DFT results

| crystal | case | theory | remark | smallest of the three pseudocubic lattice parameters [angstrom] | intermediate pseudocubic lattice parameter [angstrom] | length of the longest pseudocubic cell edge [angstrom] |
|---|---|---|---|---|---|---|
| La,Ta co-doped antipolar orthorhombic Pbca HfO2 with 3.12% La and 3.12% Ta on the cation sites | stress-free, one quasi-random Hf30LaTaO64 cell | r2SCAN+rVV10 | not checked against measurements | 5.010 | 5.064 | 5.230 |
| tetragonal (P42/nmc) HfO2:B with B at a cation-site fraction of 6.25% and compensating V_O at an O-site fraction of 1.56% | stress-free, one quasi-random Hf30B2O63 cell | r2SCAN+rVV10 | not checked against measurements; the tetragonal cell is distorted, and is tetragonal only on average | 5.043 | 5.051 | 5.176 |
| Ti-doped tetragonal HfO2 (P42/nmc) with 18.8% of the cation sites substituted | stress-free, one quasi-random Hf26Ti6O64 cell | hybrid DFT (HSE06) | not checked against measurements; the tetragonal cell is distorted, and is tetragonal only on average | 5.030 | 5.046 | 5.265 |
| tetragonal (P42/nmc) Hf0.5Zr0.5O2 with Si on 6.25% of the cation sites | clamped to the polar phase's (111) plane at -1% biaxial strain, in its own lowest orientation, one quasi-random Hf15Zr15Si2O64 cell | r2SCAN+rVV10 | not checked against measurements; the tetragonal cell is distorted, and is tetragonal only on average | 5.057 | 5.082 | 5.213 |